First-principles data

- Cd2HgS4Zn in Pm: HSE06@PBE calculated energy band gap 1.72 eV
- CN5NbTiW4 in Pm: hybrid DFT (HSE06) calculated energy band gap 0.00 eV
- BiO4Sc in Cmmm, at a pressure of 2 GPa: DSH calculated energy band gap 2.92 eV
- Cd2Mg3Se5 in I-4m2: r2SCAN0 calculated energy band gap 3.44 eV
- CuO in R3m: vdW-DF-cx calculated energy band gap 0.00 eV
- Hf4N4Ti in I4/m: HSE12s calculated energy band gap 0.00 eV
- Al2CaIn2SrTe8 in P422: mBJ calculated energy band gap 1.18 eV
- Pb4S7Sn3 in Imm2, -4.5% uniaxial deformation along [100]: hybrid DFT (HSE06) calculated energy band gap 0.00 eV
- Mn2TiV6 in C2/m: rMS-RPBEl calculated energy band gap 0.00 eV
- C12H4At4Se2S4 in P-1: hybrid DFT (HSE06) calculated energy band gap 0.00 eV
- Hg4STe3 in R3m: HSEsol calculated energy band gap 0.00 eV
- BePbTe4Tl2 in Fmm2: HSEsol calculated energy band gap 0.00 eV
- Sc4Ir3 in R-3m, -1% uniaxial strain along [11-20]: hybrid DFT (HSE06) calculated energy band gap 0.00 eV
- Ga4In2SeTe5 in Cm, biaxially strained by -3% in the (010) plane: DFT (LDA) calculated energy band gap 0.61 eV
- MgO2Sn in Imma, using the CdSnO2 cell parameters: GW (G₀W₀@HSE06) calculated energy band gap 3.21 eV
- C8H12S4 in P-1, at 0.5 GPa: r2SCAN+D3(BJ) calculated energy band gap 1.62 eV
- Co5Mo3 in P4/mmm: DFT-PBEsol (remark: not the ground state) calculated energy band gap 0.00 eV
- Co2GePtTi in Amm2, at a pressure of 6 GPa: DFT-PBEsol calculated energy band gap 0.00 eV
- O9Pb3SrTa2 in P-3m1: HSEsol calculated energy band gap 3.72 eV
- BaSrZr2As4O16 in C2/m, +3.6% shear strain between [010] and [001]: hybrid DFT (HSE06) calculated energy band gap 5.51 eV
- SiP2O6F2 in P-3: PBE0 calculated energy band gap 9.32 eV
- Ga7AlP2Sb6 in R3m: DFT (r2SCAN) calculated energy band gap 0.00 eV
- hexagonal La2O3, +3% shear deformation between [1-100] and [0001]: DD-r2SCANH calculated energy band gap 6.02 eV [measured: unstrained La2O3 (P-3m1): band gap 5.4 eV]
- HLaO2 in P2_1/m: HISS calculated energy band gap 6.23 eV
- Ga2Te3 in I4_1md, using the Al2Te3 cell parameters: r2SCANh calculated energy band gap 1.66 eV [measured: unstrained Ga2Te3 (sphalerite, F-43m): band gap 1.35 eV (298 K)]
- AgCd5 in I4/mcm: HSEsol calculated energy band gap 0.00 eV
- C4CrSiTi2 in P3m1, using the Ti2SiMoC4 cell parameters: hybrid DFT (HSE06) (remark: doubtful) calculated energy band gap 0.26 eV
- Mg2Se2Te5Zn5 in R3m, using the Mg2Cd5Se2Te5 cell parameters: hybrid DFT (HSE06) calculated energy band gap 1.28 eV
- Ca2LaNbO6 in P21/c, +1% uniaxial strain along [001], other dimensions held: hybrid DFT (HSE06) calculated energy band gap 4.81 eV
- SrSn2Se3 in Immm: LDA (VWN) calculated energy band gap 0.61 eV
- AlCoTi3W in Amm2: DFT-PBEsol calculated energy band gap 0.00 eV
- F6Li2Sn in P321, biaxially strained by -1% in the (10-10) plane: DFT (r2SCAN) (remark: doubtful: the cell may not be fully relaxed) calculated energy band gap 6.45 eV